Calculated properties

H-covered AlN(0001), reaction GaCl3(g) + H* → GaCl2* + HCl(g) (exchange with a surface group; the molecule's Cl atom bonds to the surface group's H atom, and the rest of the molecule stays on the surface) at a surface Al atom, H on three top atoms in four, 1.00 nm² cell
functional: r2SCAN+rVV10
remark: other bonds change too
change in zero-point energy from the separated reactants to the separated products: -0.01 eV